| crystal | space group | method | remark | result |
|---|---|---|---|---|
| K2LiLuSb2 | Ibam | r²SCAN+rVV10 shifted to the HSE06 gap | - | long-wavelength index of refraction 2.54; ε_inf 6.46; real part of the complex refractive index at 589 nm 3.01; Δn(λ → ∞) 0.157; Δn at 589 nm 0.373; E_onset (direct absorption, α = 1/μm) 2.25 eV |
| SrZn2Bi2 | I4/mmm | r²SCAN+rVV10 | - | absolute value of the nuclear quadrupole coupling constant of zinc 16.9 MHz; highest-frequency Zn NQR line 5.06 MHz; principal component of the electric field gradient at the bismuth site -52.6 ×10²¹ V/m²; ηQ(Bi) 0.00; absolute value of the nuclear quadrupole coupling constant of bismuth 536 MHz; highest-frequency Bi NQR line 89.4 MHz |
| ordered VW0.5Mo0.5 | P4/mmm | r²SCAN | - | average interband ε₂ between 800 and 2500 nm 30 |
| Mg3Ag2In | P4/mmm | r²SCAN | - | g(EF) 0.30 per eV per atom |
| ScO | P63/m | r²SCAN | metallic, and in good metals electrons carry most of the heat | bulk-to-shear modulus ratio 3.02; longitudinal wave velocity 7.26 km s⁻¹; S-wave velocity VS 3.48 km s⁻¹; vm 3.91 km s⁻¹; ΘD 459 K; minimum lattice thermal conductivity 1.2 W/mK |
| MnPd15Sb4 | P4/mmm | r²SCAN | - | principal component of the electric field gradient at the manganese site 1.16 ×10²¹ V/m²; ηQ(Mn) 0.00; absolute value of the nuclear quadrupole coupling constant of manganese 9.23 MHz; highest-frequency Mn NQR line 2.77 MHz |
| Ni4IrZn3 | Pmma | r²SCAN | - | unscreened Drude plasma energy 2.54 eV; smallest eigenvalue of the unscreened plasma frequency tensor 1.87 eV; lowest plasmon excitation energy 13.18 eV; localised surface plasmon Q factor (−ε1/ε2) for 633 nm light 0.50; fraction of incident sunlight absorbed by an opaque specimen 34 %; visible light transmittance of a 10 nm film 22 % |
| Sr5Sn2Bi2 | Cmce | r²SCAN+rVV10 | - | principal component of the electric field gradient at the tin site 3.97 ×10²¹ V/m²; ηQ(Sn) 0.40; principal component of the electric field gradient at the bismuth site -8.70 ×10²¹ V/m²; ηQ(Bi) 0.52; absolute value of the nuclear quadrupole coupling constant of bismuth 88.7 MHz; highest-frequency Bi NQR line 14.5 MHz |
| rock salt KI | - | r²SCAN shifted to the HSE06 gap with spin–orbit coupling | - | E_onset (direct absorption, α = 10/μm) 5.76 eV; direct contribution to the absorption coefficient at 589 nm 0.00 per μm; photovoltaic efficiency limit of a 0.5 μm film from direct optical transitions 0.0 % |
| TlCuMnSe2 | I-4m2 | r²SCAN with spin–orbit coupling | - | magnetocrystalline anisotropy coefficient 0.12 MJ/m³; MAE 0.085 meV per magnetic atom |
| Mg3Ni4In | P4/mmm | r²SCAN | - | 3d-projected electron count per Ni site in the occupied bands 9.1; barycentre of the filled part of the Ni 3d band referenced to the Fermi energy -1.81 eV; 5s-projected electron count per In site in the occupied bands 1.4; barycentre of the filled part of the In 5s band referenced to the Fermi energy -6.62 eV; 5p-projected electron count per In site in the occupied bands 3.1; barycentre of the filled part of the In 5p band referenced to the Fermi energy -3.51 eV |
| Sc2Co3Ru | P63/mmc | r²SCAN | - | ρλ product along the least favorable axis 16.0 ×10⁻¹⁶ Ω m²; current spin polarisation P 4 % |